DFT results

crystal, symmetry, theory, result
tetragonal yttrium cobalt silicide (YCoSi), P4/nmm, r2SCAN, volume-specific absorption cross-section σ_abs/V of a small sphere in H₂O (400–700 nm) 19 μm²/μm³; volume-specific absorption cross-section σ_abs/V of a small sphere in H₂O (700–1350 nm) 7.1 μm²/μm³
Y3MgAl, Cmcm, r2SCAN, DOS at the Fermi level 0.58 per eV per atom
orthorhombic thallium cobalt gallium oxide (TlCoGaO₄), Imma, r2SCAN+U, hull distance 114 meV per atom; ρ 7.85 g/cm³; energy of formation including the spin-orbit interaction -1.355 eV per atom
ZrPdAuAl, P63mc, r2SCAN, cell volume per atom 18 Å3/atom
rhombohedral HMgPSr, R-3m, r2SCAN, average atomic basin volume of strontium from Bader analysis 20.1 Å3; average atomic basin volume of magnesium from Bader analysis 6.5 Å3; average atomic basin volume of phosphorus from Bader analysis 41.1 Å3; average atomic basin volume of hydrogen from Bader analysis 16.0 Å3
cubic tantalum chromium carbide (Ta₃Cr₃C), Fd-3m, r2SCAN, L* value 82; colour parameter a* -1; CIELAB b* 2; chroma (C*ab) 2
monoclinic La₈N₄O₃, C2/m, r2SCAN, occupation n_2p per N atom 3.9; barycentre of the filled part of the N 2p band referenced to the Fermi energy -2.94 eV
orthorhombic Y₃Ag₃Al₈ intermetallic, Immm, r2SCAN, average atomic basin volume of yttrium from Bader analysis 16.6 Å3; average atomic basin volume of silver from Bader analysis 23.8 Å3; average atomic basin volume of aluminum from Bader analysis 18.7 Å3